r2SCAN+U predicts that Ca2YbCu2O4Cl2 in I4/mmm has a magnitude of the Cu quadrupole coupling constant of 15.6 MHz, a frequency of the uppermost Cu NQR line of 7.79 MHz, an electric field gradient V_zz at O of 7.25 ×10²¹ V/m², a η_Q(O) of 0.16, a magnitude of the O quadrupole coupling constant of 4.49 MHz and a frequency of the uppermost O NQR line of 1.34 MHz.
DFT (r2SCAN) predicts that NiIr2Ge3 in R-3c has a magnitude of the Ge quadrupole coupling constant of 37.9 MHz and a frequency of the uppermost Ge NQR line of 6.19 MHz.
DFT (r2SCAN) gives Mg2ZrCo in P4mm a magnitude of the Co quadrupole coupling constant of 13.1 MHz and a frequency of the uppermost Co NQR line of 2.55 MHz.
r2SCAN+rVV10 predicts that SrMnGe in P4/nmm has a magnitude of the Mn quadrupole coupling constant of 10.3 MHz, a frequency of the uppermost Mn NQR line of 3.10 MHz, an electric field gradient V_zz at Ge of 2.65 ×10²¹ V/m², a η_Q(Ge) of 0.00, a magnitude of the Ge quadrupole coupling constant of 12.6 MHz and a frequency of the uppermost Ge NQR line of 2.09 MHz.
DFT (r2SCAN) predicts that Sc2SbS in R3m has a magnitude of the S quadrupole coupling constant of 2.76 MHz and a frequency of the uppermost S NQR line of 1.38 MHz.
r2SCAN+rVV10 gives CoTh2Br2 in C2/m a magnitude of the Th quadrupole coupling constant of 1800 MHz, a frequency of the uppermost Th NQR line of 498 MHz, an electric field gradient V_zz at Br of -2.34 ×10²¹ V/m², a η_Q(Br) of 0.79, a magnitude of the Br quadrupole coupling constant of 17.5 MHz and a frequency of the uppermost Br NQR line of 9.61 MHz.
DFT (r2SCAN) predicts that CaAg3Al2 in Cmmm has a magnitude of the Al quadrupole coupling constant of 3.74 MHz and a frequency of the uppermost Al NQR line of 1.03 MHz.
r2SCAN+U+rVV10 predicts that TiOI in Pmmn has a magnitude of the O quadrupole coupling constant of 1.38 MHz, a frequency of the uppermost O NQR line of 0.384 MHz, an electric field gradient V_zz at I of -16.8 ×10²¹ V/m², a η_Q(I) of 0.30, a magnitude of the I quadrupole coupling constant of 279 MHz and a frequency of the uppermost I NQR line of 82.2 MHz.
DFT (r2SCAN) gives Y4PdZn in F-43m a magnitude of the Zn quadrupole coupling constant of 6.73 MHz and a frequency of the uppermost Zn NQR line of 2.02 MHz.
DFT (r2SCAN) gives MgPtAuZn in I-4m2 a magnitude of the Zn quadrupole coupling constant of 4.97 MHz and a frequency of the uppermost Zn NQR line of 1.49 MHz.
DFT (r2SCAN) gives NaCa3RhO6 in R-3c a magnitude of the O quadrupole coupling constant of 5.53 MHz and a frequency of the uppermost O NQR line of 1.62 MHz.
r2SCAN+U gives BiCuF6 in R-3 a magnitude of the Cu quadrupole coupling constant of 1.47 MHz, a frequency of the uppermost Cu NQR line of 0.742 MHz, an electric field gradient V_zz at F of 14.5 ×10²¹ V/m² and a η_Q(F) of 0.24.
DFT (r2SCAN) predicts that Au3ZnSb2 in I4/mmm has a magnitude of the Sb quadrupole coupling constant of 53.8 MHz and a frequency of the uppermost Sb NQR line of 16.1 MHz.
r2SCAN+U predicts that Ga2VMoO6 in C2/c has a magnitude of the V quadrupole coupling constant of 7.66 MHz, a frequency of the uppermost V NQR line of 1.64 MHz, an electric field gradient V_zz at Mo of 2.72 ×10²¹ V/m², a η_Q(Mo) of 0.80, a magnitude of the Mo quadrupole coupling constant of 1.45 MHz and a frequency of the uppermost Mo NQR line of 0.395 MHz.
DFT (r2SCAN) gives V4SnC2As in P-6m2 a magnitude of the As quadrupole coupling constant of 77.2 MHz and a frequency of the uppermost As NQR line of 38.6 MHz.
DFT (r2SCAN) predicts that HfNbB2 in Amm2 has a magnitude of the Nb quadrupole coupling constant of 39.5 MHz and a frequency of the uppermost Nb NQR line of 6.56 MHz.